Simulation summary

* tetragonal Na<sub>2</sub>BiOF<sub>5</sub> (I4mm, No. 107): DFT (r2SCAN) E<sub>form</sub> -2.2 eV/atom
* orthorhombic WTi<sub>2</sub>VC<sub>4</sub> (Pmm2, No. 25): SevenNet-l3i5 (machine-learned potential) E<sub>form</sub> -0.3 eV/atom